Calculated properties

A neutral Mg vacancy defect (site 1 of 3) in MgMnTe₂ (space group P3m1) (36-atom supercell, referenced to the pure elements) was studied in PBEsol, where its E_f equals 2.59 eV.

Within optB88-vdW, a neutral F vacancy (site 1 of 3) in α-CaAlF5 (space group C2/c) (28-atom cell) is found to have a total spin magnetic moment of the cell of 1 μ_B and a highest spin magnetic moment among all atomic sites of 0.469 μ_B.

Within PBE, a neutral Nb vacancy defect in a sheet of niobium(IV) sulfide (36-site supercell, μ_S at the S-rich limit) is found to have an E_f of 2.85 eV.

Within PBE, the (111) surface of Ag3Pd (space group Pm-3m) (9.4 Å film) is found to have a nearest-neighbor distance averaged over all atoms of 2.844 Å, a film thickness t from the outermost nuclear positions of 7.078 Å and a separation of the closest pair of atoms of 2.816 Å.